| Compound | Case | Method | Remark | Core-level Hf 4f7/2 binding energy (from the vacuum level of the adsorbate-free surface, calibrated to one measured line) [eV] |
|---|---|---|---|---|
| Cl-covered m-HfO₂(1̄11) surface with 2.3 nm⁻² terminal and 6.9 nm⁻² bridging Cl | surface Hf atom (bonded to 4 O and 3 Cl, and to O of the adsorbate; 1.9 Å below the adsorbate-free surface's top heavy atom) beside intact adsorbed MeOH, adsorbate coverage of 0.76 per nm² | r²SCAN ΔSCF on r²SCAN+rVV10 geometries | its lab check passed, but had no case like this; its calibration, in a metal, may not carry over; less sure for a transition metal in a compound | 23.49 |